DFT results

| Compound | Space group | Case | Method | Remark | Vertical emission energy for recombination of a conduction band electron with the defect in charge state -2 [eV] | Optical ionization energy (vertical) for electron detrapping from charge -3 [eV] |
|---|---|---|---|---|---|---|
| monoclinic HfO2 | P21/c | Cu_Hf defect, total spin moment of 1 μB in the -2 charge state and 0 μB in the -3 charge state | hybrid DFT (HSE06) | such energies were too low in their lab check | 0.25 | 2.46 |